First-principles data

compound; system; method; result
gaseous GeCl3(NHtBu); -; PBE0-D3(BJ); "dipole moment 3.14 D; HOMO energy -7.64 eV; computed HOMO-LUMO gap 6.15 eV; zero-point energy 375.4 kJ/mol; standard entropy at 298 K 472 J/(mol K); harmonic wavenumber of the strongest infrared band 437 cm-1"
free pair of neutral oxygen and lanthanum atoms; lowest state identified, negative values mean the lanthanum end is negative; scalar-relativistic r2SCAN; "dipole moment (0.6 Å apart) 3.62 D; dipole moment (0.7 Å apart) 3.89 D; dipole moment (0.8 Å apart) 3.08 D; dipole moment (0.9 Å apart) -1.58 D; dipole moment (1 Å apart) -2.65 D; dipole moment (1.1 Å apart) -2.83 D"